Crystal	System	Functional	Remark	Adsorption energy, defined as E(adsorbate/surface) − E(surface) − E(free adsorbate) [eV]
tBuCOOH adsorbed on amorphous Si3N4 with 4.3 NH2 and 4.3 NH per nm²	coverage 0.86 per nm², intact	rev-vdW-DF2//r2SCAN+rVV10	not checked against measurements; one small patch, and a learned potential made the glass; the surface is metastable, as it has a lower form	-0.99
HfI4 adsorbed on bare Mo(110)	coverage 0.89 per nm², intact	r2SCAN+rVV10	this method missed its lab check; partly dissociated, with a bond stretched by over 18%	-5.70